DFT results

## SrVCoAs2 (I-4m2)
DFT (r2SCAN) results
interband ε2 (0.5 eV): 11
interband ε2 (0.75 eV): 5.3
interband ε2 (1 eV): 10
interband ε2 (1.25 eV): 12
interband ε2 (1.5 eV): 12
interband ε2 (2 eV): 9.9

## HgGeSe (P2<sub>1</sub>/m, no. 11)
r²SCAN+rVV10 results
interband ε2 (3 eV): 21
interband ε2 (5 eV): 5.6

## ScPtZn<sub>3</sub> (P2<sub>1</sub>/m, no. 11)
DFT (r2SCAN) results
interband ε2 (0.5 eV): 24
interband ε2 (0.75 eV): 39
interband ε2 (1 eV): 40
interband ε2 (1.25 eV): 47
interband ε2 (1.5 eV): 42
interband ε2 (2 eV): 22

## Ca<sub>4</sub>IrGa (C2/c, no. 15)
DFT (r2SCAN) results
interband ε2 (0.5 eV): 60
interband ε2 (0.75 eV): 50
interband ε2 (1 eV): 35
interband ε2 (1.25 eV): 26
interband ε2 (1.5 eV): 20
interband ε2 (2 eV): 12

## Zr<sub>3</sub>AuO (Cmcm, no. 63)
DFT (r2SCAN) results
interband ε2 (0.5 eV): 44
interband ε2 (0.75 eV): 29
interband ε2 (1 eV): 25
interband ε2 (1.25 eV): 27
interband ε2 (1.5 eV): 29
interband ε2 (2 eV): 24

## CaIrSiN (P4/nmm, no. 129)
DFT (r2SCAN) results
interband ε2 (3 eV): 7.2
interband ε2 (5 eV): 5.7

## PdAg2F (P-6m2)
DFT (r2SCAN) results
interband ε2 (0.5 eV): 8.8
interband ε2 (0.75 eV): 9.2
interband ε2 (1 eV): 7.8
interband ε2 (1.25 eV): 8.0
interband ε2 (1.5 eV): 8.2
interband ε2 (2 eV): 8.4

## Fe<sub>3</sub>Zn<sub>4</sub> (I4/mmm, no. 139)
DFT (r2SCAN) results
interband ε2 (3 eV): 15
interband ε2 (5 eV): 7.3

## Sr<sub>2</sub>Pd<sub>4</sub>Sn<sub>3</sub>As (P-4m2, no. 115)
DFT (r2SCAN) results
interband ε2 (3 eV): 5.8
interband ε2 (5 eV): 6.9

## MgTi2Ga2 (P4/mbm)
DFT (r2SCAN) results
interband ε2 (0.5 eV): 45
interband ε2 (0.75 eV): 42
interband ε2 (1 eV): 41
interband ε2 (1.25 eV): 35
interband ε2 (1.5 eV): 28
interband ε2 (2 eV): 17

## Co4Si5 (P21/m)
DFT (r2SCAN) results
interband ε2 (3 eV): 15
interband ε2 (5 eV): 15

## V<sub>2</sub>MoRu (P4/mmm, no. 123)
DFT (r2SCAN) results
interband ε2 (0.5 eV): 61
interband ε2 (0.75 eV): 110
interband ε2 (1 eV): 73
interband ε2 (1.25 eV): 47
interband ε2 (1.5 eV): 40
interband ε2 (2 eV): 34

## SmRhZn (Pnma, no. 62)
DFT (r2SCAN) results
interband ε2 (3 eV): 16
interband ε2 (5 eV): 5.4

## ZrTiIr2 (P4/mmm)
DFT (r2SCAN) results
interband ε2 (3 eV): 20
interband ε2 (5 eV): 16

## Ca<sub>4</sub>Al<sub>3</sub>Si (Pmm2, no. 25)
DFT (r2SCAN) results
interband ε2 (3 eV): 9.1
interband ε2 (5 eV): 6.1

## La<sub>3</sub>In<sub>4</sub>Ga<sub>2</sub> (C2/m, no. 12)
DFT (r2SCAN) results
interband ε2 (0.5 eV): 19
interband ε2 (0.75 eV): 18
interband ε2 (1 eV): 24
interband ε2 (1.25 eV): 25
interband ε2 (1.5 eV): 19
interband ε2 (2 eV): 17